Calculated properties

Q: What does r²SCAN+rVV10 give for the (001) facet of C3S2 (space group Cmce)?
A: The surface energy γ is 0.1 J m-2.

Task: estimate the r²SCAN result for the (010) surface of RhAl (space group Pnma).
Answer: surface energy γ 1.6 J m-2

Q: What does r²SCAN+rVV10 give for the (001) surface of Mg3Si4O10(O2) (space group P-1)?
A: The semilocal ionisation potential IP = E_vac − EV is 7.86 eV and the electron affinity (semilocal DFT) is 3.96 eV.

Task: estimate the r²SCAN result for NiPd3 (space group P4/nmm).
Answer: magnetization M 0.5 μB/atom

Q: What does r²SCAN give for Li2Y14IrO14I7Br12 (space group P-1)?
A: The mean atomic volume is 24 Å3/atom.

Q: What does r²SCAN give for Hf2Ta6N9 (space group P-6m2)?
A: The computed bandgap is 0.0 eV.

Task: estimate the r²SCAN result for Sr4LaThW4N12 (space group Cmmm).
Answer: shear modulus G 84 GPa and tensile modulus 215 GPa

Q: What does r²SCAN give for Ca8Gd15AuO32 (space group C2/m)?
A: The crystal density is 6.19 g/cm3, the E_compound − E_competing phases is 93 meV/atom and the cohesive energy is 6.40 eV per atom.

Q: What does G0W0@r²SCAN, before the exciton give for CaAl2ThO6 (space group P21/m)?
A: The computed G0W0 band gap without excitonic effects is 7.49 eV.

Task: estimate the r²SCAN result for Nb8O9N7 (space group Pmm2).
Answer: mean atomic volume 13 Å3/atom

Q: What does PBE0 give for LiCaLaWO6 (space group Pc)?
A: The enthalpy of formation is -2.8 eV per atom.

Task: estimate the r²SCAN result for Sr2Zr10Bi2N5 (space group I-4m2).
Answer: magnetization M 0.0 μB/atom

Task: estimate the r²SCAN+rVV10, harmonic result for Ba(PF6)2 (space group P-4m2).
Answer: r2SCAN wavenumber of the lowest Γ-point optical phonon (negative when imaginary) 56 1/cm, highest optical phonon frequency at the Gamma point calculated with r2SCAN without LO/TO splitting 886 1/cm, lowest cell-doubling phonon frequency (r2SCAN, negative if imaginary) -27 1/cm, wavenumber of the largest imaginary mode at the r²SCAN level (written as negative, 0 if absent) -27 1/cm and maximum phonon wavenumber at the r2SCAN level 952 1/cm

Q: What does r²SCAN+rVV10 give for Ba2Ag4Se5 (space group C2/m)?
A: The shear modulus G is 15 GPa and the tensile modulus is 40 GPa.

Task: estimate the r²SCAN+rVV10 result for Pb3CdS4 (space group R-3m).
Answer: crystal density 7.29 g/cm3, E_compound − E_competing phases 25 meV/atom and cohesive energy 3.54 eV per atom

Q: What does r²SCAN give for the (31-2) facet of Cu2Au5 (space group C2/c)?
A: The surface energy γ is 1.0 J m-2.

Q: What does r²SCAN give for the (0001) facet of KLaO2 (space group R-3m)?
A: The surface energy γ is 0.6 J m-2.

Q: What does r²SCAN give for CaHf2N3 (space group P-3m1)?
A: The mean atomic volume is 12 Å3/atom.

Task: estimate the r²SCAN+rVV10 result for the (210) facet of Zr15Ag2Hg2Sb (space group P42/m).
Answer: surface energy γ 2.1 J m-2

Task: estimate the r²SCAN result for SiC (space group Aem2).
Answer: conduction-band density of states effective mass 0.41 m₀, DOS effective mass md* for holes 1.53 m₀, minimum energy separation to the next conduction band for states near the CBM 0.50 eV, minimum directional electron effective mass 0.27 m₀, m*e along the heaviest axis 0.69 m₀ and absolute CBM offset between spin channels 0.00 eV
As measured, SiC (phase not stated) has an electron mass of 0.6 m_e (mean value).

Task: estimate the r²SCAN result for the (01-13) surface of Fe2Co (space group P-3m1).
Answer: workfunction 4.9 eV

Q: What does a fit to the RPA's screening (on r²SCAN's bands) give for MgZrS2 (space group P63/mmc)?
A: The inverse screening length μ is 1.33 Å⁻¹.

Q: What does r²SCAN give for Zn2(CO3)(OH)2 (space group P21/c)?
A: The computed minimum direct band gap is 4.10 eV.

Task: estimate the r²SCAN result for Nb4ZnC3 (space group P63/mmc).
Answer: magnetization M 0.0 μB/atom